Q: What does DFT-PBEsol give for Ge3Si2C(100) surface [Imm2, No. 44] (t_film = 5.4 Å) (remark: doubtful)?
A: The near-Fermi-level density of states (DOS, window half-width ≈ 0.2 eV) is 0.282 states/eV per atom.

Task: estimate the DFT-PBEsol result for a (110) thin film of IrCuAl2 (around 8 angstroms thick, outermost aluminum swapped out for gallium).
Answer: near-Fermi-level density of states (DOS, window half-width ≈ 0.2 eV) 0.447 states/eV per atom

Q: What does PBE+D3(BJ) give for an isolated sheet of PdTaNbSe6 [Cm, No. 8] (number of layers: 2)?
A: The near-Fermi-level density of states (DOS, window half-width ≈ 0.2 eV) is 0.186 states/eV per atom.

Task: estimate the DFT (LDA) result for a sheet of Mo4SSeTe6 [Pm] (1 layer).
Answer: near-Fermi-level density of states (DOS, window half-width ≈ 0.2 eV) 0.323 states/eV per atom

Q: What does DFT-PBE give for VGeSi(110) surface [F222, No. 22] (t_film = 6.1 Å)?
A: The near-Fermi-level density of states (DOS, window half-width ≈ 0.2 eV) is 0.594 states/eV per atom.

Q: What does DFT-PBE give for NaCl-type LaSe(110) surface (t_film = 12.7 Å)?
A: The near-Fermi-level density of states (DOS, window half-width ≈ 0.2 eV) is 0.444 states/eV per atom.

Q: What does WC give for L12 Pt3Mn(111) surface [Pm-3m, No. 221] (t_film = 11.3 Å)?
A: The near-Fermi-level density of states (DOS, window half-width ≈ 0.2 eV) is 0.933 states/eV per atom, the spin polarization ratio near the Fermi energy is 7.31 % and the maximum spin magnetic moment on a single atom is 4.018 μB.

Q: What does DFT-PBEsol give for a (11-20) thin film of Bi (approximately 14 Å thick)?
A: The near-Fermi-level density of states (DOS, window half-width ≈ 0.2 eV) is 0.279 states/eV per atom.

Q: What does DFT-PBE give for TiRuO4(100) surface [P-421m, No. 113] (t_film = 4.7 Å)?
A: The near-Fermi-level density of states (DOS, window half-width ≈ 0.2 eV) is 1.002 states/eV per atom.

Q: What does DFT-PBE give for MoGeSi(100) surface [Pnma, No. 62] (t_film = 12.4 Å)?
A: The near-Fermi-level density of states (DOS, window half-width ≈ 0.2 eV) is 0.428 states/eV per atom.

Q: What does DFT (LDA) give for Ca3GaAl2Sb [Imm2, No. 44]?
A: The near-Fermi-level density of states (DOS, window half-width ≈ 0.2 eV) is 0.375 states/eV per atom.

Q: What does DFT-PBE give for a (110) thin film of In2TeSe (~9 Å slab cut parallel to {100} of the cubic parent structure, with Sc occupying the outermost In sites) (remark: doubtful: the k-mesh, or the interpolation on it, may be too coarse)?
A: The near-Fermi-level density of states (DOS, window half-width ≈ 0.2 eV) is 0.594 states/eV per atom.

Q: What does DFT-PBEsol give for CoCuAl [F-43m]?
A: The near-Fermi-level density of states (DOS, window half-width ≈ 0.2 eV) is 0.870 states/eV per atom, the Fermi velocity averaged over the Fermi surface is 2.897 10⁵ m/s, the maximum spin magnetic moment on a single atom is 0.000 μB and the spin polarization ratio near the Fermi energy is -21.69 %.

Q: What does DFT-PBEsol give for PdNiSi2(100) surface [P21, No. 4] (t_film = 13.5 Å)?
A: The near-Fermi-level density of states (DOS, window half-width ≈ 0.2 eV) is 0.393 states/eV per atom.

Task: estimate the DFT-PBE result for the (001) surface of rutile VO2 [P42/mnm] (4.2 Å film).
Answer: near-Fermi-level density of states (DOS, window half-width ≈ 0.2 eV) 0.301 states/eV per atom, spin polarization ratio near the Fermi energy 99.38 % and maximum spin magnetic moment on a single atom 0.899 μB

Task: estimate the DFT-PBE result for Fe3Sn [P63/mmc, No. 194].
Answer: near-Fermi-level density of states (DOS, window half-width ≈ 0.2 eV) 0.624 states/eV per atom, spin polarization ratio near the Fermi energy -5.80 % and maximum spin magnetic moment on a single atom 2.232 μB
As measured, it has an ordered moment of 2.27 μB (D0_19, for Fe, 77 K).

Q: What does DFT (LDA) give for the (100) surface of BaNi2PAs [I4mm] (7.9 Å film)?
A: The near-Fermi-level density of states (DOS, window half-width ≈ 0.2 eV) is 0.839 states/eV per atom.

Task: estimate the DFT-PBE result for a (11-20) thin film of PdAu (~7 Å slab cut parallel to {110} of the cubic parent structure, with Ni occupying the outermost Pd sites) (remark: doubtful).
Answer: near-Fermi-level density of states (DOS, window half-width ≈ 0.2 eV) 0.845 states/eV per atom

Q: What does DFT-PBEsol give for Pd(110) surface [Fm-3m, No. 225] (t_film = 5.5 Å) (remark: doubtful: the average over energy may be far from the value at the Fermi level itself, and can even change the other way)?
A: The near-Fermi-level density of states (DOS, window half-width ≈ 0.2 eV) is 2.302 states/eV per atom.

Q: What does DFT-PBE give for HfZr2Ni3Al3 [Amm2, No. 38]?
A: The near-Fermi-level density of states (DOS, window half-width ≈ 0.2 eV) is 0.465 states/eV per atom.

Task: estimate the DFT-PBE result for the (100) surface of CoNiSi4 [P4/nmm] (7.6 Å film).
Answer: near-Fermi-level density of states (DOS, window half-width ≈ 0.2 eV) 0.417 states/eV per atom

Task: estimate the DFT-PBEsol result for TiTaGe2Si2(100) surface [C2, No. 5] (t_film = 4.3 Å).
Answer: near-Fermi-level density of states (DOS, window half-width ≈ 0.2 eV) 0.491 states/eV per atom

Task: estimate the DFT-PBEsol result for a (101) film of CuO (about 8 Å thick, with Se for the outermost O).
Answer: near-Fermi-level density of states (DOS, window half-width ≈ 0.2 eV) 0.475 states/eV per atom, spin polarization ratio near the Fermi energy 5.38 % and maximum spin magnetic moment on a single atom 0.266 μB

Q: What does PBE+D3(BJ) give for an isolated sheet of La2PI2 [P-3m1, No. 164] (number of layers: 2)?
A: The near-Fermi-level density of states (DOS, window half-width ≈ 0.2 eV) is 0.366 states/eV per atom.

Task: estimate the DFT-PBEsol result for PdNiGe2(100) surface [Pmn21, No. 31] (t_film = 7.0 Å).
Answer: near-Fermi-level density of states (DOS, window half-width ≈ 0.2 eV) 0.419 states/eV per atom

Q: What does DFT-PBEsol give for CaPd2Si2(100) surface [I4/mmm, No. 139] (t_film = 8.3 Å) (remark: doubtful)?
A: The near-Fermi-level density of states (DOS, window half-width ≈ 0.2 eV) is 0.597 states/eV per atom.

Task: estimate the DFT-PBE result for the (100) surface of Ti3MoN2 [Imm2] (6.3 Å film).
Answer: near-Fermi-level density of states (DOS, window half-width ≈ 0.2 eV) 0.791 states/eV per atom

Q: What does DFT (LDA) give for KTiPBr [R3m, No. 160]?
A: The near-Fermi-level density of states (DOS, window half-width ≈ 0.2 eV) is 0.538 states/eV per atom, the Fermi velocity averaged over the Fermi surface is 0.970 10⁵ m/s, the spin polarization ratio near the Fermi energy is 87.33 % and the maximum spin magnetic moment on a single atom is 1.009 μB.

Task: estimate the PBE+D3(BJ) result for an isolated sheet of HfZrSe3Te [P21/m, No. 11] (number of layers: 2) (remark: doubtful).
Answer: near-Fermi-level density of states (DOS, window half-width ≈ 0.2 eV) 0.130 states/eV per atom

Task: estimate the r²SCAN+rVV10 result for the (001) surface of Cu [Fm-3m] (8.9 Å film).
Answer: near-Fermi-level density of states (DOS, window half-width ≈ 0.2 eV) 0.309 states/eV per atom

Q: What does DFT-PBEsol give for Ti2NbN3(001) surface [Immm, No. 71] (t_film = 4.5 Å)?
A: The near-Fermi-level density of states (DOS, window half-width ≈ 0.2 eV) is 0.590 states/eV per atom.

Task: estimate the DFT-PBE result for a (111) thin film of MgCd3 (around 10 angstroms thick, outermost cadmium swapped out for palladium) (remark: doubtful).
Answer: near-Fermi-level density of states (DOS, window half-width ≈ 0.2 eV) 0.437 states/eV per atom